Relaxed structures from a DFT study of the reaction Ga-O + HBr → Ga-Br + H-O of one molecule with one Ga-O bond in amorphous Ga2O3

They can include metastable forms, forms that only their symmetry keeps from distorting, and reference structures, such as a clean host or a free molecule. Many lattices were held, and may come from another functional. Learned potentials proposed many of the starting structures, and made any amorphous part.

A cell of the film with the gas or its products, at a minimum along the reaction's path (1 Br, 42 Ga, 1 H and 63 O atoms), relaxed in r2SCAN+rVV10:
107
Lattice="10.7767 0.0736 0.2596 0.0737 10.7479 0.222 0.2595 0.2242 10.6648" pbc="T T T"
Ga 5.171 0.112 0.204
Ga 3.047 7.843 0.254
O 7.665 2.467 0.357
Ga 7.11 7.042 0.436
O 5.339 6.56 0.694
O 1.92 3.212 0.834
O 10.226 9.335 0.944
Ga 9.924 5.533 1.248
Ga 8.305 9.963 1.391
O 5.134 3.593 1.575
O 7.788 8.123 1.784
O 6.489 10.436 1.752
O 4.152 0.635 1.946
Ga 8.623 2.474 1.911
O 9.925 3.814 1.914
O 2.356 8.16 1.899
Ga 0.515 8.4 1.88
Ga 5.127 5.36 2.075
O 8.955 0.658 2.194
Ga 0.857 3.217 2.291
O 10.457 6.825 2.464
Ga 4.418 2.289 2.697
O 6.833 5.706 2.78
O 5.151 8.238 3.041
O 0.504 1.656 3.196
Ga 5.113 10.104 3.191
O 3.868 5.763 3.326
Ga 6.837 7.527 3.338
O 0.229 9.519 3.311
O 7.793 3.093 3.427
O 1.14 4.704 3.357
Ga 3.384 7.652 3.518
O 2.91 2.785 3.65
Ga 9.94 0.434 3.779
Ga 2.747 4.534 4.206
Ga 7.553 4.768 4.244
Ga 10.903 6.195 4.212
O 3.064 9.457 4.175
O 5.47 2.294 4.272
O 1.692 7.252 4.286
O 9.182 5.495 4.63
Br 8.569 8.633 4.616
Ga 1.609 1.628 4.754
Ga 1.282 9.204 4.772
O 8.469 0.739 4.966
Ga 7.314 2.181 5.033
O 5.448 10.287 5.015
O 6.628 6.597 5.138
O 0.388 10.852 5.426
O 2.972 0.687 5.582
H 7.407 6.92 5.63
Ga 4.674 1.351 5.652
O 0.916 3.001 5.692
O 3.915 7.568 5.79
O 7.542 3.838 5.923
O 2.86 4.976 5.968
Ga 3.687 9.502 6.005
O 10.95 6.421 6.116
Ga 7.201 10.138 6.123
Ga 2.076 6.735 6.224
O 6.424 1.083 6.474
Ga 9.417 5.495 6.476
O 1.714 8.708 6.535
Ga 5.42 7.026 6.726
Ga 10.098 0.293 6.995
O 5.451 5.166 6.997
O 6.362 8.688 6.982
O 4.441 2.424 7.218
Ga 3.898 4.165 7.273
Ga 0.341 3.139 7.362
O 8.66 10.02 7.372
O 8.085 6.09 7.659
Ga 7.032 4.51 7.753
O 4.124 10.035 7.781
O 9.821 1.88 7.854
O 9.939 4.564 8.019
O 1.801 6.594 8.061
Ga 5.837 1.621 8.252
Ga 0.964 8.289 8.284
O 0.343 10.156 8.374
O 7.308 2.767 8.532
O 1.615 3.48 8.612
O 4.84 7.388 8.566
Ga 5.685 9.069 8.732
O 9.969 7.851 8.897
O 3.729 4.612 9.014
Ga 8.71 9.238 9.01
Ga 9.574 6.038 9.162
Ga 3.068 10.268 9.238
O 6.308 10.76 9.294
Ga 2.048 5.339 9.449
Ga 8.808 1.947 9.481
O 6.385 4.913 9.607
O 7.257 8.347 9.648
Ga 4.828 5.953 9.707
O 2.036 8.793 9.738
O 2.006 0.707 9.942
O 5.109 2.017 10.071
Ga 1.526 2.486 10.139
O 0.339 5.628 10.085
O 8.853 10.77 10.191
Ga 11.006 10.855 10.401
O 10.497 1.941 10.487
O 4.418 9.566 10.49
Ga 6.254 3.372 10.579
O 3.192 6.28 10.712
O 8.663 5.991 10.836

A cell of the film after the reaction (1 Br, 42 Ga, 1 H and 63 O atoms), relaxed in r2SCAN+rVV10:
107
Lattice="10.7767 0.0736 0.2596 0.0737 10.7479 0.222 0.2595 0.2242 10.6648" pbc="T T T"
Ga 5.175 0.107 0.217
O 7.695 2.504 0.363
Ga 7.138 7.06 0.434
O 5.37 6.544 0.696
O 1.937 3.224 0.783
O 10.219 9.379 0.928
Ga 9.924 5.521 1.259
Ga 8.294 9.986 1.401
O 5.151 3.592 1.585
O 7.801 8.122 1.805
O 6.473 10.431 1.778
Ga 8.631 2.489 1.929
O 9.948 3.809 1.947
O 2.316 8.18 1.868
Ga 0.474 8.41 1.867
O 4.135 0.632 1.956
Ga 5.134 5.359 2.087
O 8.928 0.676 2.255
Ga 0.902 3.222 2.26
O 10.453 6.821 2.462
Ga 4.46 2.279 2.706
O 6.826 5.709 2.803
O 5.123 8.227 3.022
O 0.659 1.613 3.117
Ga 5.054 10.085 3.213
O 3.859 5.761 3.322
Ga 6.816 7.532 3.34
O 0.176 9.468 3.336
O 7.794 3.112 3.435
O 1.155 4.695 3.357
Ga 3.35 7.642 3.465
Ga 10.049 0.486 3.745
O 2.984 2.795 3.692
Ga 0.136 6.117 3.95
O 5.543 2.197 4.249
Ga 2.753 4.532 4.231
O 3.059 9.441 4.161
Ga 7.555 4.782 4.26
O 1.696 7.242 4.282
O 9.159 5.576 4.638
Br 8.405 8.896 4.566
Ga 1.657 1.605 4.751
Ga 1.276 9.186 4.777
O 8.849 1.036 5.117
Ga 7.391 2.177 5.051
O 6.638 6.629 5.146
O 5.399 10.223 5.059
O 0.485 10.833 5.428
O 3.007 0.676 5.595
Ga 4.699 1.342 5.647
O 0.904 2.981 5.643
H 7.392 6.969 5.663
O 3.899 7.541 5.809
O 7.534 3.849 5.926
O 2.842 4.955 5.997
Ga 3.671 9.474 6.009
O 10.952 6.448 6.116
Ga 2.088 6.729 6.24
Ga 7.024 10.023 6.223
O 6.471 1.058 6.439
Ga 9.406 5.549 6.486
O 1.732 8.706 6.543
Ga 9.883 0.422 6.771
Ga 5.37 6.967 6.76
O 5.421 5.124 6.998
O 6.34 8.562 7.055
O 4.478 2.407 7.219
Ga 0.344 3.142 7.318
Ga 3.858 4.128 7.317
O 8.55 10.032 7.343
Ga 7.021 4.488 7.747
O 8.06 6.072 7.676
O 4.176 10.003 7.761
O 9.86 1.876 7.887
O 9.945 4.566 7.989
O 1.806 6.601 8.077
Ga 0.921 8.294 8.249
Ga 5.854 1.609 8.262
O 7.325 2.746 8.519
O 1.636 3.488 8.553
O 4.819 7.364 8.625
O 10.832 10.144 8.591
Ga 5.725 9.008 8.804
O 9.96 7.775 8.875
Ga 8.843 9.291 8.993
O 3.726 4.596 9.057
Ga 9.554 5.992 9.175
Ga 3.12 10.273 9.196
O 6.272 10.745 9.295
Ga 8.827 1.958 9.492
Ga 2.044 5.344 9.457
O 6.383 4.892 9.598
O 7.345 8.395 9.668
O 2.004 8.848 9.683
O 1.979 0.733 9.764
Ga 4.827 5.929 9.756
O 5.133 2.015 10.087
Ga 1.524 2.501 10.091
O 0.327 5.569 10.091
O 8.801 10.818 10.225
Ga 10.999 10.86 10.32
O 10.514 1.942 10.507
O 4.402 9.56 10.499
Ga 6.274 3.371 10.595
O 3.172 6.291 10.734
O 8.656 5.965 10.858
Ga 3.245 8.083 10.875
